DFT results

DFT (LDA) gives a Fe dopant on a Ni site (4-fold site) in orthorhombic ZnNi₃Ca₂Si₄ [C222] (1/9 substitution) (remark: doubtful: it includes the strain energy of another functional's geometry) a substitution energy of 0.7 eV. DFT-r2SCAN predicts that a S dopant on an O site in rutile-type IrO₂ (1/16 substitution) has a substitution energy of 2.2 eV. PET-OMAD-S+D3(BJ) (machine-learned potential) predicts that Br substituting for Se in Zr3S4Se2 [P-3m1] (1 in 14) has a substitution energy of -0.9 eV. DFT-HSE06 predicts that a Ca dopant on a Ta site (12-fold site) in tetragonal Ta₃B₂ [P4/mbm] (1/18 substitution) has a substitution energy of 5.1 eV. PET-OMAD-S (machine-learned potential) gives a Te dopant on a Se site (site 2 of 4) in 4Hc-TaSe₂ (1/24 substitution) (remark: doubtful: it includes the strain energy of another functional's geometry) a substitution energy of 0.7 eV. DFT-HSE06 predicts that a Zr dopant on a Nb site (12-fold site) in tetragonal Nb₅Se₄ [I4/m] (1/15 substitution) has a substitution energy of -0.2 eV. DFT-PBEsol predicts that an Ir dopant on a Lu site in monoclinic TaLuO₄ [P2/c] (1/4 substitution) has a substitution energy of 9.0 eV. DFT-PBEsol predicts that a Hg dopant on an Au site in tetragonal AuMoV₂ [P4/mmm] (1/8 substitution) has a substitution energy of 0.5 eV. DFT (LDA) gives a Pt dopant on an Ir site in monoclinic IrY₂Si [C2] (1/7 substitution) (remark: doubtful: it includes the strain energy of another functional's geometry) a substitution energy of -0.7 eV. DFT-HSE06 gives a Pt dopant on a Rh site (next to 6 Lu and 3 Sn) in trigonal SnRhLu [P31m] (1/9 substitution) (remark: doubtful: it includes the strain energy of another functional's geometry) a substitution energy of -0.8 eV. DFT-PBEsol predicts that a Cl dopant on a Se site in tetragonal Zn₂SeTe [P4̄m2] (1/8 substitution) has a substitution energy of 1.1 eV. DFT (LDA) predicts that an In dopant on an Al site in hexagonal Al₃Au₇ [P6₃mc] (1/12 substitution) (remark: doubtful: it includes the strain energy of another functional's geometry) has a substitution energy of 0.6 eV. DFT-HSE06 gives Nb substituting for Si in A15 Mo3Si [Pm-3n] (1 in 8) a substitution energy of 2.3 eV. r2SCAN+rVV10 gives a P dopant on a Te site (site 1 of 3) in trigonal Al₄Ga₄Te₃Se₅ [P3m1] (1/9 substitution) (remark: doubtful: it includes the strain energy of another functional's geometry) a substitution energy of 1.0 eV. SOGGA predicts that a La dopant on an Y site (site 3 of 3) in trigonal Zn₃Y₂Mg [P3̄m1] (1/12 substitution) (remark: doubtful: it includes the strain energy of another functional's geometry) has a substitution energy of 0.3 eV. r2SCAN+SOC predicts that a Ti dopant on a Sc site in monoclinic ZrSc₄ [C2/m] (1/24 substitution) (remark: doubtful: it includes the strain energy of another functional's geometry) has a substitution energy of 0.3 eV. DFT-PBEsol predicts that Na substituting for Rb in Cs3RbK2Bi2 [P3m1] (1 in 4) has a substitution energy of 0.3 eV. r2SCAN+D3(BJ) gives a Bi dopant on a Hf site (next to 2 S, 1 Se and 3 Te) in monoclinic Hf₃S₂SeTe₃ [Cm] (1/9 substitution) a substitution energy of 3.6 eV. DFT-HSE06 predicts that a Zr dopant on a Fe site (site 1 of 2) in orthorhombic Fe₃O₄ [Amm2] (1/18 substitution) (remark: doubtful: it includes the strain energy of another functional's geometry) has a substitution energy of -6.3 eV. DFT-r2SCAN predicts that a Cl dopant on a S site in orthorhombic Lu₂S₂Te [Immm] (1/10 substitution) has a substitution energy of 1.0 eV. HSE06+D3(BJ) predicts that As substituting for S (site 1 of 4) in ZrTaMo2S8 [P-6m2] (1 in 32) (remark: doubtful: it includes the strain energy of another functional's geometry) has a substitution energy of 2.7 eV. DFT-r2SCAN predicts that a Se dopant on a Be site in tetragonal BeO [P4₂/mnm] (1/16 substitution) has a substitution energy of 10.7 eV. DFT (LDA) gives a Zn dopant on an Al site (12-fold site) in monoclinic Al₄Np [C2/c] (1/24 substitution) (remark: not the ground state; doubtful: it includes the strain energy of another functional's geometry) a substitution energy of 0.5 eV. vdW-DF-cx gives As substituting for Si (13-fold site) in Zr5Si4 [P63/mcm] (1 in 16) (remark: doubtful: it includes the strain energy of another functional's geometry) a substitution energy of -0.7 eV.